Calculated properties

We ran rev-vdW-DF2 on the reaction cod* + O* → cyclo[CH2CH2CHCHCH2CHCHCH]* + OH* on Ir(100) (cod: 1,5-cyclooctadiene) and found that its stretched C-H bond length in the TS geometry (bond breaking) is 1.30 angstrom, its H–O distance in the transition state, forming bond is 1.27 angstrom, its ν_imag of the transition state (magnitude, slab frozen) is 1030 1/cm, its net charge on the adsorbate at the saddle point (Bader partitioning) is -0.63 e and its ZPVE correction to the forward barrier height is -0.14 eV.
We ran rev-vdW-DF2 on the reaction Ru(cymene)(tmm)* + O* → Ru(CH2C(CH)CH2)(cymene)* + OH* on Ru(0001) precovered with 7.5 O per nm² (1.59 nm² cell, cymene: p-cymene, tmm: trimethylenemethane) and found that its stretched C-H bond length in the TS geometry (bond breaking) is 1.41 angstrom, its H–O distance in the transition state, forming bond is 1.27 angstrom, its ν_imag of the transition state (magnitude, slab frozen) is 1366 1/cm, its net charge on the adsorbate at the saddle point (Bader partitioning) is -0.26 e and its ZPVE correction to the forward barrier height is -0.13 eV.
We ran rev-vdW-DF2 on CH3CHCH2* → CH3CHCH* + H* on Rh(100) and found that its stretched C-H bond length in the TS geometry (bond breaking) is 1.56 angstrom, its ν_imag of the transition state (magnitude, slab frozen) is 855 1/cm, its net charge on the adsorbate at the saddle point (Bader partitioning) is -0.20 e and its ZPVE correction to the forward barrier height is -0.16 eV.
When the reaction (CH3)3CNH2* → CH3C(CH2)(CH3)NH2* + H* on Mo(110) precovered with 10.7 O per nm² (1.12 nm² cell) is calculated with rev-vdW-DF2 (remark: the layer has a lower arrangement that the search missed; the layer rearranges into a higher form than its reference, and a lower one may exist), the stretched C-H bond length in the TS geometry (bond breaking) is 1.61 angstrom, the ν_imag of the transition state (magnitude, slab frozen) is 878 1/cm, the net charge on the adsorbate at the saddle point (Bader partitioning) is -0.22 e and the ZPVE correction to the forward barrier height is -0.17 eV.